DFT results

| compound | space group | case | method | result |
|---|---|---|---|---|
| MgCrO4 (magnesium chromate) | I41/amd | - | r2SCAN | theoretical bandgap 2.09 eV |
| ThO2 | I4/mmm | F substituting for O, under -2% of biaxial strain in the (001) plane, 1 in 16 | r²SCAN+D3(BJ)-ATM | net spin magnetic moment per cell 1 μ_B; maximum site-projected spin moment 0.040 μ_B |